{"compound": "CoCu5Y6", "space_group": "C2/m", "system": "Ni-on-Cu substitution (site 2 of 3), 1 in every 10 substituted", "method": "r²SCAN", "substitution energy [eV]": -0.16}
{"compound": "pyrochlore calcium pyrotantalate", "system": "Se-on-O substitution (next to 2 Ta), 1 in every 28 substituted", "method": "GGA-PBEsol", "substitution energy [eV]": 5.83}
{"compound": "TiGeO4", "space_group": "P21212", "system": "Si substituting for Ge, 1 in 8", "method": "WC", "remark": "doubtful: it includes the strain energy of another functional's geometry", "substitution energy [eV]": -3.05}
{"compound": "ordered Cd0.25Zn0.75Se", "space_group": "Pmm2", "system": "Li-on-Zn substitution (site 2 of 2), 1 in every 12 substituted", "method": "r²SCAN+D3(BJ)", "remark": "doubtful", "substitution energy [eV]": 0.16}
{"compound": "Ba2NiSi3", "space_group": "P-62m", "system": "Ga-on-Si substitution (site 1 of 2), 1 in every 18 substituted", "method": "PET-MAD-S 1.6 (machine-learned potential)", "substitution energy [eV]": 0.16}
{"compound": "alpha-molybdenum diboride", "space_group": "P6/mmm", "system": "Zr-on-Mo substitution, 1 in every 18 substituted", "method": "HSE", "substitution energy [eV]": -2.41}
{"compound": "C2InNb4P", "space_group": "P-6m2", "system": "Cl-on-P substitution, 1 in every 4 substituted", "method": "r²SCAN+D3(BJ)", "substitution energy [eV]": 1.33}
{"compound": "FeCo7Ni4", "space_group": "Cm", "system": "Mn substituting for Ni (next to 3 Co, 2 Fe and 7 Ni), 1 in 12", "method": "r²SCAN", "substitution energy [eV]": -0.02}
{"compound": "Au9Ca2Sn", "space_group": "C2/m", "system": "Cd-on-Au substitution (6-fold site), 1 in every 27 substituted", "method": "OFR2", "remark": "doubtful: it includes the strain energy of another functional's geometry", "substitution energy [eV]": 0.01}
{"compound": "Al2AsBP2", "space_group": "I-4m2", "system": "Ge-on-P substitution, 1 in every 18 substituted", "method": "GGA-PBEsol", "substitution energy [eV]": 1.50}
{"compound": "CNNaO", "space_group": "R3m", "system": "P-on-N substitution, 1 in every 8 substituted", "method": "r²SCAN+rVV10", "remark": "doubtful: it includes the strain energy of another functional's geometry", "substitution energy [eV]": 2.40}
{"compound": "Ag2F6Ir", "space_group": "P-31m", "system": "Pb-on-Ag substitution, 1 in every 6 substituted", "method": "r²SCAN", "substitution energy [eV]": -2.86}
{"compound": "fergusonite gadolinium niobate", "system": "N-on-O substitution (3-fold site), 1 in every 16 substituted", "method": "GAM", "remark": "doubtful: it includes the strain energy of another functional's geometry", "substitution energy [eV]": 5.17}
{"compound": "NbCuAl2", "space_group": "P4/mmm", "system": "Zn substituting for Cu, 1 in 8", "method": "GGA-PBEsol", "substitution energy [eV]": -0.01}
{"compound": "Cr", "space_group": "Im-3m", "system": "Co substituting for Cr, 1 in 32", "method": "r²SCAN", "remark": "doubtful", "substitution energy [eV]": -7.44}
{"compound": "MgLaAgIn", "space_group": "F-43m", "system": "Sn substituting for In, 1 in 8", "method": "HSE", "substitution energy [eV]": -0.26}
{"compound": "HfSn3S7Te", "space_group": "P3m1", "system": "Sc substituting for Hf, 1 in 4", "method": "PET-MAD-S 1.6 (machine-learned potential)", "remark": "doubtful: it includes the strain energy of another functional's geometry", "substitution energy [eV]": 0.52}
{"compound": "InK2O4Tl", "space_group": "P2/m", "system": "Zn-on-In substitution, 1 in every 4 substituted", "method": "r²SCAN", "substitution energy [eV]": 2.94}
{"compound": "lithium hexatitanate (Li2Ti6O13)", "space_group": "C2/m", "system": "Sn-on-Ti substitution (site 2 of 3), 1 in every 12 substituted", "method": "r²SCAN+D3(BJ)-ATM", "remark": "doubtful: it includes the strain energy of another functional's geometry", "substitution energy [eV]": 5.01}
{"compound": "PtSe2Te2Zr", "space_group": "P3m1", "system": "As-on-Se substitution (next to 3 Zr), 1 in every 8 substituted", "method": "r²SCAN+D3(BJ)", "substitution energy [eV]": 1.37}
{"compound": "Co2Al3", "space_group": "I4/mmm", "system": "Mn substituting for Co, 1 in 10", "method": "LDA", "remark": "doubtful: it includes the strain energy of another functional's geometry", "substitution energy [eV]": 1.44}
{"compound": "CGe7Si8", "space_group": "Pm", "system": "Al-on-Si substitution (site 3 of 8), 1 in every 16 substituted", "method": "r²SCAN", "substitution energy [eV]": 0.72}
{"compound": "Fe9Ni2Pt", "space_group": "P4/mmm", "system": "Al-on-Fe substitution (next to 8 Fe), 1 in every 18 substituted", "method": "PET-OMat-S (machine-learned potential)", "substitution energy [eV]": -0.93}
{"compound": "ordered Mg0.25Cd0.75Se0.25Te0.75", "space_group": "Amm2", "system": "Cl-on-Se substitution, 1 in every 4 substituted", "method": "AM05", "remark": "doubtful: it includes the strain energy of another functional's geometry", "substitution energy [eV]": 0.61}
{"compound": "MnTiW2", "space_group": "F-43m", "system": "Cr-on-Mn substitution, 1 in every 8 substituted", "method": "BEEF-vdW", "remark": "doubtful: it includes the strain energy of another functional's geometry", "substitution energy [eV]": 0.25}
{"compound": "HgO2Sr", "space_group": "R-3m", "system": "Bi-on-Hg substitution, 1 in every 7 substituted", "method": "r²SCAN", "substitution energy [eV]": 0.24}
{"compound": "Ba2Bi3Pd4Sb", "space_group": "C222", "system": "Ge-on-Bi substitution (4-fold site), 1 in every 9 substituted", "method": "r²SCAN+SOC", "remark": "doubtful: it includes the strain energy of another functional's geometry", "substitution energy [eV]": -0.18}
{"compound": "Nb3Mo13", "space_group": "Amm2", "system": "Re substituting for Mo (site 6 of 7), 1 in 26", "method": "HSE", "substitution energy [eV]": -0.27}
{"compound": "Ag7Au", "space_group": "Fm-3m", "system": "Pt-on-Ag substitution (next to 12 Ag), 1 in every 28 substituted", "method": "mBEEF", "substitution energy [eV]": 0.11}
{"compound": "Al2In5Sb7", "space_group": "Imm2", "system": "Sn-on-Sb substitution (site 3 of 4), 1 in every 14 substituted", "method": "SevenNet-0+D3(BJ) (machine-learned potential)", "substitution energy [eV]": 0.32}
{"compound": "CeCo4B4-type B4Rh4Y", "system": "S-on-B substitution, 1 in every 16 substituted", "method": "r²SCAN", "substitution energy [eV]": 0.80}
{"compound": "Mo5TaW2", "space_group": "I4/mmm", "system": "Zr-on-W substitution, 1 in every 8 substituted", "method": "OFR2", "remark": "doubtful: it includes the strain energy of another functional's geometry", "substitution energy [eV]": 0.00}